Simulation summary

- Nb$_{2}$O$_{3}$ (niobium(III) oxide) [#15], (100) facet, outermost layer O, subsurface Nb: r²SCAN direction-averaged surface stress (tensile positive) 1.3 N/m
- BaMg$_{2}$P$_{2}$ [#139], (101) facet, outermost layer P, subsurface Mg: r²SCAN direction-averaged surface stress (tensile positive) 0.3 N/m